Q: What does HISS give for C on O's site with added F near the interface of amorphous SiO2 on amorphous InGaZnO4 (1.7 Å into the amorphous InGaZnO4 from interface 1) (remark: one site in one model; the glass itself may hold the carrier; the passivant doesn't stay bonded at the defect; includes a wider rearrangement of the stack; an unsure charge correction; the same calculation in HSE06 missed its lab check)?
A: The (+5/+3) charge transition level above the a-InGaZnO₄ VBM is 3.18 eV and the (+3/-1) charge transition level above the a-InGaZnO₄ VBM is 3.53 eV.

Task: estimate the hybrid DFT (HSE06) result for oxygen vacancy with incorporated hydrogen near the interface between amorphous Al₂O₃ and the amorphous InGaZnO₄ beneath it (within non-crystalline Al₂O₃, 0.4 Å from interface no. 2) (remark: one site in one model; one charge is only metastable; the passivant doesn't stay bonded at the defect; the defect moves or rebonds away from this site; includes a wider rearrangement of the stack; an unsure charge correction; its depth differs with its charge; this method missed its lab check).
Answer: (+3/+2) charge transition level above the a-InGaZnO₄ VBM 4.96 eV and (+3/+1) charge transition level above the a-InGaZnO₄ VBM 3.57 eV